DFT results

| formula | functional | remark | ΔE of reaction with adsorbates at infinite separation [eV] |
|---|---|---|---|
| the reaction SiFI3* → SiFI2* + I* on Si-terminated Mo3Si(110) | r²SCAN+rVV10//rev-vdW-DF2 | not checked against measurements | -0.52 |